* Mo5Si3 in I4/mcm, interstitial Mo: PBEsol (remark: the same calculation in r2SCAN missed its lab check on diffusion in compounds; its lowest form is Mo on Si's site plus Si interstitial) basal-plane migration energy 1.24 eV, activation enthalpy of diffusion perpendicular to c, ΔH_f + ΔH_m, at stoichiometry and 300 °C 6.83 eV, E_sp − E_unrec (⊥ c), saddle point minus unreconstructed defect 0.64 eV, migration energy E_m (∥ c) 1.43 eV, activation enthalpy for diffusion parallel to c, ΔH_f + ΔH_m, at stoichiometry and 300 °C 7.02 eV, activation energy for c-axis migration, measured from the lowest-lying metastable configuration on the path 0.83 eV
* diffusion of the Al self-interstitial along the Σ3 (112)[1-10] symmetric tilt grain boundary in CsCl-type RhAl: RPBE (remark: not checked against measurements; a path might leave an antisite behind) migration barrier along [11-1] 0.96 eV, lowest activation energy for migration along the boundary minus that in the bulk 0.27 eV, migration barrier in the easiest direction minus the bulk's, plus the segregation energy -2.57 eV